Calculated properties

[DD-PBE0 on r2SCAN geometries] an extra Bi atom in organosilicate glass (SiCOH) with CH2 as a quarter of its bridges, charge +1, Fermi level at mid-gap, mean over cells' lowest sites (remark: not checked against measurements; the glass is a bond-switching model): solution energy with a gas-phase Bi atom as reference = 0.74 eV
[PBEsol on rescaled r2SCAN geometries] TiAl (P4/mmm), C trapped at a vacancy of Ti, C next to 2 Al and 3 Ti, including the vacancy's formation, C taken from diamond, removed Ti referred to the pure element (remark: not checked against measurements; run without spin, though r2SCAN would give the crystal moments; a site further from the vacancy may bind it more): solution energy E_sol excluding zero-point energy = 1.70 eV
[DFT-r2SCAN] interstitially incorporated Ir in amorphous HfO2, charge q = -1, EF − E_VBM = Eg/2, mean of the per-cell minimum-energy sites (remark: not checked against measurements; a learned potential made the glass; the glass settled further in some cells): formation energy in the Ir-rich limit (bulk Ir reference) = 3.91 eV, solution energy with a gas-phase Ir atom as reference = -3.19 eV
[RPBE on r2SCAN geometries] CoSi2 (Fm-3m, cubic), Mn-for-Co substitution (MnCo) (remark: not checked against measurements): solution energy of Mn relative to bulk Mn and bulk Co = 1.27 eV
[r2SCAN+rVV10 on rescaled r2SCAN geometries] Cu (Fm-3m, cubic), P interstitial (P_i), preferred site, P from PH3 with H2 evolution (remark: not checked against measurements): solution energy E_sol excluding zero-point energy = 2.39 eV, energy of dissolution (r2SCAN ZPVE included) = 2.21 eV
[DFT-r2SCAN] V2N (P-31m), Cu on N's site, the lowest of the inequivalent sites (remark: not checked against measurements): defect formation energy of dissolved Cu, chemical potentials set by bulk Cu and N2 = 6.82 eV
[DFT-r2SCAN] Al3Sc (Pm-3m, cubic), Ag-for-Sc substitution (AgSc), Δμi ≤ 0 and vacancy E_f ≥ 0 as the only bounds on the rich limits, no limits from other compounds (remark: not checked against measurements): E_sol(Ag), Al-rich, μ_Ag = E_bulk(Ag) = 1.05 eV, E_sol(Ag), Sc-rich, μ_Ag = E_bulk(Ag) = 3.02 eV
[DFT-r2SCAN] extra Ru atom in porous OSG (SiCOH) with CH3:Si = 2:3, charge q = +2, EF − E_VBM = Eg/2, mean of the per-cell minimum-energy sites (remark: not checked against measurements; the glass is a bond-switching model): formation energy in the Ru-rich limit (bulk Ru reference) = 7.30 eV, solution energy with a gas-phase Ru atom as reference = 1.03 eV